Computed values

[HSE06 on r²SCAN geometries] glassy Ga2O3, Ga atom (bonded to 5 O; to 6 O without the defect; 3.26 Å from the defect) at interstitial H (charge -1; as a hydroxyl; nearest metals Ga at 2.5 Å, Ga at 2.5 Å, Ga at 2.7 Å, Ga at 2.9 Å and Ga at 3.1 Å) (remark: such values missed their lab check; a learned potential made the glass; metals trap two of the electrons): nuclear quadrupole coupling constant C_Q of ⁷¹Ga = -6.8 MHz
[PW6B95-D3(BJ)//ωB97X-D3(BJ)] post-reaction adduct of the vapor-phase protonolysis Ti(N(CH3)2)4 + HI → Ti(N(CH3)2)3I + HN(CH3)2, spin singlet (remark: not checked against measurements): H(298 K) − ΣH(free reactants, 298 K) = -140.4 kJ mol⁻¹
[HSE06] baddeleyite (O2Zr), F–Ga defect pair (F(i)–Ga(Zr)), charge -1, spin 1/2, about C1 symmetry, nucleus: Ga with 4 O at 1.90 to 1.97 Å, part of the defect, 3.56 Å from the atom with the most spin (remark: this charge is never the stable one): ⁶⁹Ga quadrupole coupling constant = 23.6 MHz, asymmetry of the EFG tensor = 0.16, spin density integrated over the atom's Voronoi cell = 0.000 electrons
[HISS] HfO4Zr (space group Pc, no. 7), N substitutional on O, 2Hf+2Zr-coordinated O site (mean 2.19 Å), net spin polarization 1 μB in the +4 charge state and 0 μB in the +3 charge state (remark: it has rearranged away from the named sites; one charge is never the lowest (negative U); such values missed their lab check): vertical emission energy for radiative capture of an electron by the defect in charge state +4 = 3.23 eV, vertical photoionisation energy for electron release from charge state +3 = 6.37 eV
[RPBE//r²SCAN+rVV10] otherwise H-terminated Si(110), reaction C2H2(g) → C2H2* (addition to dangling bonds; one C atom bonds to each site) at two top atoms that face each other across a trough (bare Si and bare Si), 1.25 nm² simulation cell (remark: r2SCAN+rVV10 missed its lab check on barriers; its electronic state is in doubt): transition-state energy relative to the adsorbed state = 0.13 eV, effective energy barrier (largest climb from any state to any later state on the path) = 0.21 eV
[rev-vdW-DF2] solid Al(C8H7F3NO2)3 (C8H7F3NO2 has SMILES Cc1nc(C=C([O-])C(F)(F)F)oc1C), orthorhombic molecular crystal in Pbca with 8 formula units in the unit cell: ρ = 1.581 g cm⁻³, min(a, b, c) = 16.860 angstrom, intermediate lattice parameter = 17.547 angstrom, longest lattice parameter = 18.328 angstrom
[ωB97M-V//r²SCAN+rVV10] bare zinc-blende ZnS(110), etch step CH3F(g) → CH3 (on 1 S) + F (on 1 Zn) (CH3F breaking its C-F bond), 1.22 nm² cell (remark: not checked against measurements): adsorption energy E_ads prior to reaction, with negative values for exothermic adsorption = -0.48 eV, energy of reaction, separated reactants to product = -0.32 eV
[PBEsol] AlN (space group F-43m, no. 216), tensile loading in the [111] direction, uniaxial stress state: true axial stress σ_t under 1% tensile strain = 4.14 GPa, true axial stress σ_t under 2.5% tensile strain = 10.2 GPa, true axial stress σ_t under 5% tensile strain = 19.7 GPa, true axial stress σ_t under 7.5% tensile strain = 28.2 GPa, true axial stress σ_t under 10% tensile strain = 35.2 GPa, true axial stress σ_t under 12.5% tensile strain = 39.9 GPa
[rev-vdW-DF2] bare Au(111), ordered monolayer of the sulfonic acid C18H38O3S (R-SO3H → RSO3* + ½ H2, R = octadecyl), 3.43 molecules per nm², 1 per cell (remark: this kind of calculation missed its lab check; such changes were mostly too negative; without the herringbone reconstruction): ΔΦ = 0.70 eV
[r²SCAN] monoclinic HfO2 (space group P21/c), S on O's site next to a vacancy of O, on the O site with 3 Hf neighbours at a mean 2.08 Å and the O site with 3 Hf neighbours at a mean 2.08 Å, net spin 1 μB at charge +1 and 0 μB at charge 0, in a metastable form at charge 0: mass-weighted lattice relaxation ΔQ between the +1 and 0 charge states = 3.18 amu^½ Å, max. atomic displacement, +1/0 = 0.14 angstrom
[TASK] oxygen vacancy close to the interface between nitrided SiO2 and Si(001), within a-SiO2, 2.7 Å beyond interface 1, first shell of 2 Si (remark: one site in one model; shallow levels aren't counted): charge state stable for all Fermi levels in the Si band gap = 0.00 e
[rev-vdW-DF2] SnSSe on SnSe2 with the S plane at the interface (S-Sn-Se upward), AbC CbA stacking, sites labeled bottom to top, uppercase for anions and lowercase for cations, strained to the same lattice parameter (remark: not checked against measurements; sensitive to the choice of valence shells): total energy relative to the AbC AcB stacking = 96.25 meV per unit cell, vertical distance between the nearest atomic planes of adjacent layers = 3.753 angstrom
[binary-encounter-Bethe (BEB) theory on G0W0 levels//ωB97X-D3(BJ)] gaseous PCl2, name: phosphorus dichloride (remark: not checked against measurements): electron kinetic energy at the ionisation cross-section peak (E_peak) = 65 eV
[PBEsol] alpha-cristobalite SiO2 (101) surface carrying 4.9 × 10¹⁴ single silanols/cm², band of the Si-O stretch of OH bonded to Si (the lower in wavenumber of 2 such; 3 modes per cell) at the reacting site after the step Ge-O-H* + HfCl4 → Ge-O-HfCl3* + HCl (earlier: GeCl4 binds at O-H and loses Cl as HCl, then H2O replaces the grafted group's Cl with OH, releasing HCl (three times)), slab model with a cell area of 1.6 nm² (remark: not checked against measurements; the product may have lower forms; rough, from few k-points): absolute IR intensity A per cell (E ∥ surface, both directions summed) = 630 km/mol
[r²SCAN+rVV10 on rescaled rev-vdW-DF2 geometries] inward migration of atomic fluorine at the (100) surface of rhodium, 1.7 F atoms/nm² coverage, out of the favoured surface site into the favoured site 2.15 to 4.3 Å below the surface (remark: not checked against measurements; the saddle leads to a state with a displaced host atom): E_a (overall, without ZPE) = 5.40 eV
[r²SCAN+rVV10//rev-vdW-DF2] the reaction TaBr5* → TaBr4* + Br* on Al-terminated Al3Ta(110) precovered with 7.2 Br per nm², 1.4 nm² cell (remark: the same calculation in rev-vdW-DF2 missed its lab check on clean surfaces' barriers; the surface itself rearranges; the layer has a lower arrangement that the search missed; the layer rearranges into a higher form than its reference, and a lower one may exist; may include a further rebuilding of the surface; only an estimate, as no saddle converged): energy barrier for the surface reaction from the adsorbed initial state = 0.98 eV